SiC (F-43m), P on Si's site at the C core of the Lomer edge dislocation, Burgers vector 1/2⟨110⟩, line along ⟨110⟩, glide plane (001), core structure: 5/7 ring, one defect per 12.3 Å of line by r²SCAN (remark: the crystal between the cell's cores is strongly sheared) => d<sub>NN</sub>(P) at the dislocation core, q = +1 1.75 Å, Löwdin atomic charge of P at the dislocation core (defect charge state +1) 1.40 e, distance r from the core center, most stable site, charge state +1 3.7 Å, excess Voronoi volume of its most stable site in the clean dislocation core, for charge state +1 -10.2 %
GaAs (F-43m), P on As's site at the perfect screw dislocation, Burgers vector 1/2⟨110⟩, line along ⟨110⟩, core structure: glide set, reconstructed with a double period, one defect per 16.0 Å of line by r²SCAN => d<sub>NN</sub>(P) at the dislocation core, q = 0 2.34 Å, Löwdin atomic charge of P at the dislocation core (defect charge state 0) -0.08 e, distance r from the core center, most stable site, charge state 0 4.1 Å, excess Voronoi volume of its most stable site in the clean dislocation core, for charge state 0 -3.6 %